DFT-LDA gives a RhCo(10-10) slab in P-3m1 (9.0 Å thick film) (remark: doubtful: it includes the strain energy of another functional's geometry) a surface energy σ of 3.02 J m⁻².

SCAN+rVV10 gives an InSbTe2(10-10) slab in R-3m (7.7 Å thick film) a computed band gap of 0.44 eV.

GGA-PBEsol predicts that the neutral H interstitial (H_{i}) in Si8CGe7 in Cm (32-atom supercell) has a near-Fermi-level density of states (DOS, window half-width ≈ 0.4 eV) of 0.127 states/eV per atom.

GGA-PBEsol gives a neutral Ga vacancy (VGa) (site 2 of 3) in ordered In0.25Ga0.75As0.25Sb0.75 in Pmm2 (32-atom supercell) a computed energy gap between occupied and unoccupied states of 0.000 eV.

HSE gives vanadium at the Si position (site 5 of 5) in 15R-SiC in R3m (site fraction 1/35) a computed energy gap between occupied and unoccupied states of 2.392 eV, a total spin moment per cell of 1 μ_B and a largest local magnetic moment (spin contribution) of 1.010 μ_B.

HISS gives a Ti4CrN5(110) slab in I4/mmm (8.4 Å thick film) (remark: not the ground state) a computed band gap of 0.00 eV.

optB86b-vdW predicts that a neutral Ga vacancy (VGa) (site 2 of 7) in Ga7P4AsSb2 in Cm (28-atom host supercell, chemical potentials taken from the elemental phases) (remark: doubtful: it includes the strain energy of another functional's geometry) has a defect formation enthalpy ΔH_f of 3.31 eV.

PBEsol+U predicts that Ta at the Pu position (TaPu) in SrPuO4 in R-3m (site fraction 1/4) has a total spin moment per cell of 5 μ_B and a largest local magnetic moment (spin contribution) of 2.582 μ_B.

r2SCAN+SOC gives a Ga5NAs4(100) slab in Imm2 (7.7 Å thick film) a computed E_g (direct) of 1.645 eV.

HSE predicts that Ir at the Co position (IrCo) in Co2AlSi2 in P-3m1 (site fraction 1/18) has a near-Fermi-level density of states (DOS, window half-width ≈ 0.4 eV) of 0.235 states/eV per atom.

MS-PBEl predicts that Al at the Sn position (AlSn) in wurtzite-stannite Ag2HgSnSe4 (site fraction 1/4) has a computed energy gap between occupied and unoccupied states of 0.000 eV.

PBEsol+SOC gives a MnFe2Ni2(0001) slab in R-3m (4.0 Å thick film) an electron work function of 3.91 eV.

GGA-PBEsol predicts that a NbW3Mo2(110) slab in P4/mmm (8.9 Å thick film) has a surface energy σ of 3.22 J m⁻².

PET-MAD-S 1.6 (machine-learned potential) predicts that an AgSbS(100) slab in Pnma (18.5 Å thick film) has a surface energy σ of 0.24 J m⁻².

r2SCAN+D3(BJ) predicts that a nanosheet of PtTa2S4Se2 in C2/m (1-layer) has a near-Fermi-level density of states (DOS, window half-width ≈ 0.2 eV) of 0.153 states/eV per atom.

HSE predicts that a neutral Au vacancy (VAu) (14-fold site) in Au3AgZn4 in R-3m (32-atom supercell) has a near-Fermi-level density of states (DOS, window half-width ≈ 0.4 eV) of 0.219 states/eV per atom.